- Si5GeC6 (space group P31m): GFN1-xTB (tight binding) mixing enthalpy with respect to P63mc SiC and P63mc GeC -46.75 meV atom⁻¹